When W<sub>3</sub>Ag [Pm-3m, cubic] is calculated with GGA-PBEsol, the DOS near E<sub>F</sub> (about ±0.2 eV) is 0.538 states/eV per atom, the Fermi velocity averaged over the Fermi surface is 6.400 10⁵ m/s, the Drude ħω_p (rms average over x, y and z) is 6.472 eV and the mean ρ<sub>0</sub> × λ over crystal directions is 8.165 10⁻¹⁶ Ω m².